Simulation summary

## TlI-type tin monosulfide, uniaxial [010] strain of -1.6%
rev-vdW-DF2 results
strong-absorption onset (α = 10 μm⁻¹): 1.247 eV
R at 589 nm: 55.99 %
RI at 589 nm: 5.246
Im(ñ) at 589 nm: 2.944
RI at 193 nm: 0.960
Im(ñ) at 193 nm: 2.038
measured: unstrained SnS (orthorhombic): refractive index 3.6 (single crystal, infrared, extrapolated to zero wavelength, excluding lattice and free-carrier parts, infrared reflection)

## rhombohedral CsIF6 (cesium hexafluoroiodate(V)) [R-3]
DD-r²SCANH results
strong-absorption onset (α = 10 μm⁻¹): 7.815 eV
R at 589 nm: 4.468 %
RI at 589 nm: 1.536
Im(ñ) at 589 nm: 0.000
RI at 193 nm: 1.746
Im(ñ) at 193 nm: 0.000

## Sc2MnTeO8 [Cmmm], spins alternating (110) planes
DFT-r2SCAN results
strong-absorption onset (α = 10 μm⁻¹): 2.898 eV
R at 589 nm: 19.76 %
RI at 589 nm: 2.589
Im(ñ) at 589 nm: 0.156
RI at 193 nm: 2.129
Im(ñ) at 193 nm: 1.141

## tetragonal In2Te3 (indium(III) telluride) [I4_1md]
v2-sregTM results
strong-absorption onset (α = 10 μm⁻¹): 2.376 eV
R at 589 nm: 29.09 %
RI at 589 nm: 3.317
Im(ñ) at 589 nm: 0.276
RI at 193 nm: 1.329
Im(ñ) at 193 nm: 2.062

## trigonal Pb5ZnS3Te3 [P3m1]
DFT-PBEsol results
strong-absorption onset (α = 10 μm⁻¹): 1.152 eV
R at 589 nm: 60.52 %
RI at 589 nm: 5.979
Im(ñ) at 589 nm: 3.446
RI at 193 nm: 1.201
Im(ñ) at 193 nm: 1.830

## hexagonal MoS2 (molybdenum disulfide) [P-6m2]
evGW@r²SCAN results
strong-absorption onset (α = 10 μm⁻¹): 2.490 eV
R at 589 nm: 34.46 %
RI at 589 nm: 3.843
RI at 193 nm: 2.607
Im(ñ) at 193 nm: 2.529
measured: MoS2 (hexagonal, P63/mmc): refractive index 4.7 (at 589 nm, single value for anisotropic crystal)

## triclinic Mg2ZnCdO4 (magnesium zinc cadmium oxide) [P-1]
DFT-PBEsol results
strong-absorption onset (α = 10 μm⁻¹): 3.228 eV
R at 589 nm: 15.01 %
RI at 589 nm: 2.265
Im(ñ) at 589 nm: 0.006
RI at 193 nm: 1.994
Im(ñ) at 193 nm: 0.799

## HgZn5S5Se [P3m1], -1.6% uniaxial strain along [0001]
AM05 results
strong-absorption onset (α = 10 μm⁻¹): 3.007 eV
R at 589 nm: 22.91 %
RI at 589 nm: 2.818
Im(ñ) at 589 nm: 0.211
RI at 193 nm: 2.475
Im(ñ) at 193 nm: 1.833

## rhombohedral Au3NbSe3Te [R3m]
DFT-HSE06 results
strong-absorption onset (α = 10 μm⁻¹): 2.382 eV
R at 589 nm: 29.77 %
RI at 589 nm: 3.399
Im(ñ) at 589 nm: 0.081
RI at 193 nm: 1.581
Im(ñ) at 193 nm: 1.245

## triclinic B7N3Sb2As2 [P1]
DFT-PBEsol results
strong-absorption onset (α = 10 μm⁻¹): 2.422 eV
R at 589 nm: 35.49 %
RI at 589 nm: 3.938
Im(ñ) at 589 nm: 0.178
RI at 193 nm: 2.556
Im(ñ) at 193 nm: 2.753

## orthorhombic BiF3 (bismuth trifluoride) [Cmcm]
r²SCAN+D3(BJ) results
strong-absorption onset (α = 10 μm⁻¹): 5.895 eV
R at 589 nm: 9.491 %
RI at 589 nm: 1.891
Im(ñ) at 589 nm: 0.000
RI at 193 nm: 3.103
Im(ñ) at 193 nm: 0.923
measured: BiF3 (cubic, Fm-3m): refractive index 1.74 (at 589 nm)

## monoclinic ScAlTa2O8 (scandium aluminum tantalum oxide) [P2], using the LuAlTa2O8 cell parameters
DFT-HSE06 results
strong-absorption onset (α = 10 μm⁻¹): 5.727 eV
R at 589 nm: 13.57 %
RI at 589 nm: 2.167
Im(ñ) at 589 nm: 0.000
RI at 193 nm: 3.072
Im(ñ) at 193 nm: 0.962

## alpha-tellurium dioxide [P4_12_12], (001) plane strained biaxially by +3%
DFT-r2SCAN results
strong-absorption onset (α = 10 μm⁻¹): 3.715 eV
R at 589 nm: 16.65 %
RI at 589 nm: 2.379
Im(ñ) at 589 nm: 0.000
measured: unstrained TeO2 (P41212): refractive index 2.27 (at 633 nm)

## orthorhombic SrPbHf2O6 (strontium lead hafnium oxide) [Imm2], (100) plane strained biaxially by +1.5%
DFT-r2SCAN results
strong-absorption onset (α = 10 μm⁻¹): 4.422 eV
R at 589 nm: 15.21 %
RI at 589 nm: 2.278
Im(ñ) at 589 nm: 0.000
RI at 193 nm: 2.566
Im(ñ) at 193 nm: 1.416

## trigonal HfSn4S4Se6 [P3m1]
rev-vdW-DF2 results
strong-absorption onset (α = 10 μm⁻¹): 1.636 eV
R at 589 nm: 38.42 %
RI at 589 nm: 3.928
Im(ñ) at 589 nm: 1.109
RI at 193 nm: 1.447
Im(ñ) at 193 nm: 2.401

## monoclinic PdTeO3 [P2_1/m]
HSE12 results
strong-absorption onset (α = 10 μm⁻¹): 3.837 eV
R at 589 nm: 15.44 %
RI at 589 nm: 2.295
Im(ñ) at 589 nm: 0.000
RI at 193 nm: 2.611
Im(ñ) at 193 nm: 1.571